Computed values

At the PET-MAD-S 1.6 (machine-learned potential) level, In₃AsSb₂ (space group I-4m2) (+1.5% (001) biaxial strain) shows an energy relative to the unstrained cell of 2.799 meV/atom and a mean in-plane stress, positive in tension of 0.911 GPa.
At the PET-OMAD-S+D3(BJ) (machine-learned potential) level, In₂Ga₃P₃As₂ (space group Cm) (-1.5% (100) biaxial strain) shows an energy relative to the unstrained cell of 4.377 meV/atom and a mean in-plane stress, positive in tension of -2.077 GPa.
At the r²SCAN level, α-SrSi₂ (-1.5% (111) biaxial strain) shows an energy relative to the unstrained cell of 5.129 meV/atom and a mean in-plane stress, positive in tension of -2.360 GPa.
At the PBE level, SnSiO₄ (space group Cmmm) (+1.6% (100) biaxial strain) shows an energy relative to the unstrained cell of 7.468 meV/atom and a mean in-plane stress, positive in tension of 7.342 GPa.
According to GFN1-xTB (tight binding), Ga₇AlP₈ (space group P-4m2) (+1.2% (001) biaxial strain) has an energy relative to the unstrained cell of 2.038 meV/atom and a mean in-plane stress, positive in tension of 1.219 GPa.
At the PET-OMAD-S (machine-learned potential) level, HfZrSi₂ (space group Pmc2₁) (shear strain of +2.4% between the [001] and [010] directions) shows an energy relative to the unstrained cell of 2.947 meV/atom and a shear stress of 2.253 GPa.
At the PET-OMat-S+D3(BJ) (machine-learned potential) level, ZrSSe (space group C2/m) (+0.75% uniaxial strain parallel to [010]) shows an energy relative to the unstrained cell of 0.424 meV/atom and a uniaxial stress, positive in tension of 0.792 GPa.
According to PBE, Hf3ZrC2N2 (space group C2/m) (-2.4% biaxial strain in the (001) plane) (remark: doubtful) has an energy relative to the unstrained cell of 26.04 meV/atom.
At the rigid-ion Morse (force field) level, rutile SnO₂ (-1.5% (001) biaxial strain) shows an energy relative to the unstrained cell of 7.067 meV/atom and a mean in-plane stress, positive in tension of -6.430 GPa.
At the MACE-MPA-0 (machine-learned potential) level, Pt₂GeSi (space group Pmc2₁) (+1.5% (001) biaxial strain) shows an energy relative to the unstrained cell of 4.703 meV/atom and a mean in-plane stress, positive in tension of 3.077 GPa.
According to PET-MAD-S 1.6 (machine-learned potential), Cs2PbSnCl6 (space group P4/mmm) (+5.4% shear strain between [110] and [001]) has an energy relative to the unstrained cell of 1.859 meV/atom and a shear stress of 0.312 GPa.
At the PET-MAD-S 1.6 (machine-learned potential) level, orthorhombic La₂TiO₅ (+2% (001) biaxial strain) shows an energy relative to the unstrained cell of 5.807 meV/atom and a mean in-plane stress, positive in tension of 2.914 GPa.
At the r²SCAN level, Sn₂GeSi (space group Pm) (-1% uniaxial strain parallel to [001]) shows an energy relative to the unstrained cell of 1.058 meV/atom and a uniaxial stress, positive in tension of -1.182 GPa.
According to PBEsol, Mg₃ZnO₄ (space group Cmmm) (-1.2% (001) biaxial strain) has an energy relative to the unstrained cell of 3.376 meV/atom and a mean in-plane stress, positive in tension of -4.562 GPa.
At the PBE level, CsNaCl₂ (space group R-3m) (+1.5% (0001) biaxial strain) shows an energy relative to the unstrained cell of 0.776 meV/atom and a mean in-plane stress, positive in tension of 0.351 GPa.
According to r²SCAN, PtBi₄ (space group P4/nbm) (shear strain of +5.4% between the [110] and [001] directions) (remark: doubtful: it includes the strain energy of another functional's geometry) has an energy relative to the unstrained cell of 0.645 meV/atom.